DFT results

Calculations on tetragonal ordered Sn0.5Ge0.5O in P4mm (-3% biaxial strain in the (001) plane) with HSE06 yield a calculated electronic band gap of 1.01 eV.
With HSE06, we obtain for tetragonal TaIr2Cu in I4/mmm (+1.6% biaxial strain in the (001) plane, other dimensions held) a calculated electronic band gap of 0.00 eV.
With HSE06, we obtain for InGa3Al2Sb6 in C222 a calculated electronic band gap of 1.08 eV.
With GLLB-SC, we obtain for rhombohedral ordered Sc0.5Al0.5N in R-3m (-1.6% uniaxial strain along [11-20]) a calculated electronic band gap of 2.28 eV.
With sX-LDA, we obtain for trigonal Hg3Se2Te in P3m1 a calculated electronic band gap of 0.00 eV.
Calculations on hexagonal TiPdSi in P-62m (on the lattice of TiCoSi) with HSE06 yield a calculated electronic band gap of 0.00 eV.
With LDA, we obtain for SnSi3 in Pmn21 (on the lattice of GeSi3) a calculated electronic band gap of 0.00 eV.
Calculations on La4Ti4SiGeO18 in Cm with r2SCAN yield a calculated electronic band gap of 3.09 eV.
With r²SCAN+D3(BJ)-ATM+SOC, we obtain for Hf2ZrVN4 in P-6m2 a calculated electronic band gap of 0.00 eV.
With HSE06+D3(BJ), we obtain for trigonal WVS3Se in P3m1 a calculated electronic band gap of 0.00 eV.
With HSE06, we obtain for rhombohedral BaSrLaRuO6 in R3 (-1.5% uniaxial strain along [11-20]) (remark: not the ground state) a calculated electronic band gap of 2.29 eV.
With r2SCAN, we obtain for BaAu5 in F-43m a calculated electronic band gap of 0.00 eV. As measured, BaAu5 (P6/mmm) has a band gap of 0 eV (a metal, no gap).